Calculations on a (100)-oriented Ni3Si2 surface (#63) with r²SCAN (remark: on (100), nearest to Ni) yield a dissociation barrier of adsorbed H2O (r2SCAN) of 0.80 eV, a ΔE‡_diss from H2O(g) (r²SCAN) of 0.31 eV, a r2SCAN dissociative adsorption energy of H2O (adjacent fragments) of -0.41 eV and an ETS for H2O dissociation in r2SCAN of 0.31 eV.
Calculations on CsLiO (#64) with HSE06 yield a computed bandgap of 2.43 eV.
Calculations on interstitial Cu in Mg2Hf3Se8 (P213) with r2SCAN+rVV10 yield a volume occupied by a single inserted Cu atom of -1.7 Å³ and a change in total magnetization of the cell upon insertion of one Cu atom of 0.00 μ_B.
With r²SCAN, we obtain for Pd3Sb (Pm-3m) a net magnetization of 0.00 μB per atom.